First-principles data

U-Rh-Al compound URhAl [P-62m] | WC | density of states within about 0.2 eV of the Fermi level 1.643 states/eV per atom | spin polarisation near the Fermi level 49.06 % | largest spin moment on one atom 1.609 μB; vs experimental value: ordered moment = 0.94 μB (ZrNiAl type, for U, polarized neutron diffraction)
HfSb [P213] | WC | density of states within about 0.2 eV of the Fermi level 0.368 states/eV per atom
Hf2Co2Ag [P4/mbm] | r²SCAN | density of states within about 0.2 eV of the Fermi level 0.749 states/eV per atom | shear modulus (Hill average) 63.62 GPa | Young's modulus (Hill average) 168.0 GPa | elastic constant C11 220.7 GPa | elastic constant C12 122.0 GPa | elastic constant C13 121.6 GPa
TiSnS₂Se₂ [Cm] | optB86b-vdW | density of states within about 0.2 eV of the Fermi level 0.251 states/eV per atom
Hf₃Zr₃PdSb₂ (hafnium zirconium palladium antimonide) [P-62m] | LDA | density of states within about 0.2 eV of the Fermi level 0.674 states/eV per atom
Nb2TaV2Al [C2/m] | AM05 | density of states within about 0.2 eV of the Fermi level 0.978 states/eV per atom
Cu₂Cd₂PSb [R3m] | LDA | density of states within about 0.2 eV of the Fermi level 0.269 states/eV per atom
W-Ru-Ni compound W₂Ru₅Ni [Amm2], -1% (001) biaxial strain | LDA | density of states within about 0.2 eV of the Fermi level 0.673 states/eV per atom
Hf2Rh3 [I4/mmm] | PBEsol | density of states within about 0.2 eV of the Fermi level 0.592 states/eV per atom
CaOsPtSi₂ (calcium osmium platinum silicide) [I-4m2] | HSE06 | density of states within about 0.2 eV of the Fermi level 0.228 states/eV per atom
Sc-Co-Ga compound Sc₅CoGa₄ [P4/mmm] | MS-PBEl | density of states within about 0.2 eV of the Fermi level 0.381 states/eV per atom | spin polarisation near the Fermi level 17.35 % | largest spin moment on one atom 1.306 μB
Zr3S3Se2Te [P3m1], +1.6% biaxial strain in the (0001) plane | r²SCAN+D3(BJ) | density of states within about 0.2 eV of the Fermi level 0.201 states/eV per atom | energy relative to the unstrained cell 4.660 meV/atom | mean in-plane stress, positive in tension 2.011 GPa
ScV2 [P6/mmm], +1% biaxial strain in the (0001) plane | WC | density of states within about 0.2 eV of the Fermi level 1.049 states/eV per atom | mean Fermi velocity 2.666 10⁵ m/s
FeCoB₂ (iron cobalt boride) [Amm2], +2% (100) biaxial strain | LDA | density of states within about 0.2 eV of the Fermi level 0.653 states/eV per atom | mean Fermi velocity 2.115 10⁵ m/s | spin polarisation near the Fermi level -36.53 % | largest spin moment on one atom 1.161 μB
Hf-Nb-Pt compound Hf₃Nb₃Pt₂ [Pmm2], uniaxial ε_[010] = -4.5%, ε⊥ = 0 | vdW-DF2 | density of states within about 0.2 eV of the Fermi level 0.716 states/eV per atom | energy relative to the unstrained cell 39.56 meV/atom | uniaxial stress, positive in tension -15.00 GPa
W-Cu compound WCu₈ [I4/mmm], in the unit cell of WIr₈ | HSE12s | density of states within about 0.2 eV of the Fermi level 0.471 states/eV per atom
ZrCo2NiSi5 [P3m1] | r²SCAN | density of states within about 0.2 eV of the Fermi level 0.374 states/eV per atom
SrRh2S6 [P-31m] | PBEsol | density of states within about 0.2 eV of the Fermi level 0.429 states/eV per atom | shear modulus (Hill average) 23.73 GPa | Young's modulus (Hill average) 65.61 GPa | elastic constant C11 144.5 GPa | elastic constant C12 92.04 GPa | elastic constant C13 63.00 GPa
CaScSb₂ (calcium scandium antimonide) [I4/mmm] | HSE06 | density of states within about 0.2 eV of the Fermi level 0.461 states/eV per atom
PtAuSb₂ (platinum gold antimonide) [P-3m1] | LDA | density of states within about 0.2 eV of the Fermi level 0.430 states/eV per atom | mean Fermi velocity 6.805 10⁵ m/s | shear modulus (Hill average) 22.70 GPa | Young's modulus (Hill average) 63.97 GPa | elastic constant C11 144.8 GPa | elastic constant C12 109.0 GPa
SrO₄ (strontium oxide) [P2/m], in the unit cell of CaO₄ | rev-vdW-DF2 | density of states within about 0.2 eV of the Fermi level 0.962 states/eV per atom
Co-Pd-Ni compound Co₅Pd₄Ni [P3m1] | r²SCAN | density of states within about 0.2 eV of the Fermi level 0.845 states/eV per atom | spin polarisation near the Fermi level -68.58 % | largest spin moment on one atom 2.116 μB
CoIr₃Ge₂ (cobalt iridium germanide) [P-6m2], in the unit cell of PtIr₃Ge₂ | BEEF-vdW | density of states within about 0.2 eV of the Fermi level 0.715 states/eV per atom
Nb2TaAu2 [I4/mmm] | optB88-vdW | density of states within about 0.2 eV of the Fermi level 0.691 states/eV per atom